Q: What does DFT (PBEsol) give for AuBiSn2 (P2_1/m)?
A: The lattice constant a is 4.174 Å, the lattice constant b is 8.543 Å, the lattice constant c is 5.904 Å, the density is 10.72 g/cm³, the mean distance to the nearest neighbour is 2.961 Å and the β of the conventional cell is 108.7 °.

Task: estimate the r2SCAN meta-GGA result for CSi4Sn (Imm2).
Answer: lattice constant a 3.667 Å, lattice constant b 3.778 Å, lattice constant c 16.04 Å, density 3.633 g/cm³, mean distance to the nearest neighbour 2.220 Å and shortest distance from Si to its first shell of neighbours 2.060 Å

Task: estimate the r2SCAN meta-GGA result for CuIn5Ni2 (Imm2) (at 8 GPa) (remark: doubtful: the k-mesh, or the interpolation on it, may be too coarse).
Answer: lattice constant a 2.997 Å and lattice constant b 4.184 Å

Q: What does DFT (PBEsol) give for Al3Ga3Mn2 (C222) (+2.4% biaxial strain in the (001) plane)?
A: The lattice constant a is 5.400 Å, the lattice constant b is 8.102 Å, the lattice constant c is 5.202 Å, the density is 5.837 g/cm³, the mean distance to the nearest neighbour is 2.594 Å and the shortest distance from Mn to its first shell of neighbours is 2.586 Å.

Q: What does r2SCAN meta-GGA give for N5Nb3TaV (Cm) (+2% biaxial strain in the (001) plane)?
A: The lattice constant a is 7.745 Å, the lattice constant b is 2.979 Å, the lattice constant c is 9.798 Å, the density is 8.982 g/cm³, the mean distance to the nearest neighbour is 2.168 Å and the shortest distance from Nb to its first shell of neighbours is 2.109 Å.

Q: What does r2SCAN meta-GGA give for ZrTiPd2 (P4/mmm) (-1% biaxial strain in the (001) plane)?
A: The lattice constant a is 3.070 Å, the lattice constant c is 7.154 Å, the density is 8.664 g/cm³, the mean distance to the nearest neighbour is 2.737 Å, the shortest distance from Zr to its first shell of neighbours is 2.987 Å and the longest distance from Zr to its first shell of neighbours is 3.070 Å.

Q: What does r2SCAN meta-GGA give for AgCu2O10S2 (C2/m) (at 2.5 GPa) (remark: doubtful: a label or description may not fit the structure that was computed)?
A: The lattice constant a is 7.426 Å, the lattice constant b is 6.424 Å, the lattice constant c is 7.846 Å, the density is 4.455 g/cm³, the mean distance to the nearest neighbour is 1.564 Å and the shortest distance from Ag to its first shell of neighbours is 2.196 Å.

Q: What does r²SCAN+D3(BJ) give for C34H42N6NiS4 (P-1) (at 1 GPa) (remark: doubtful: two programs disagree under rVV10)?
A: The lattice constant a is 6.664 Å, the lattice constant b is 8.129 Å and the lattice constant c is 15.77 Å.

Task: estimate the r2SCAN meta-GGA result for Ba2GeMg6Si2 (Cm).
Answer: lattice constant a 16.93 Å, lattice constant b 9.219 Å, lattice constant c 8.463 Å, density 3.190 g/cm³, mean distance to the nearest neighbour 2.872 Å and β of the conventional cell 120.0 °

Task: estimate the DFT (PBEsol) result for CuBiO2 (P21/m).
Answer: lattice constant a 6.036 Å, lattice constant b 3.585 Å, lattice constant c 6.578 Å, density 7.962 g/cm³, mean distance to the nearest neighbour 1.910 Å and β of the conventional cell 116.8 °

Task: estimate the r2SCAN meta-GGA result for SnV2 (I4/mmm) (+4.5% biaxial strain in the (001) plane).
Answer: lattice constant a 3.404 Å, lattice constant c 8.510 Å, density 7.429 g/cm³, mean distance to the nearest neighbour 2.716 Å, shortest distance from Sn to its first shell of neighbours 2.742 Å and longest distance from Sn to its first shell of neighbours 2.843 Å

Q: What does HSE06+D3 give for C20H46N2O2Zn2 (P-1)?
A: The lattice constant a is 8.561 Å, the lattice constant b is 8.761 Å, the lattice constant c is 9.219 Å, the density is 1.348 g/cm³ and the mean distance to the nearest neighbour is 1.144 Å.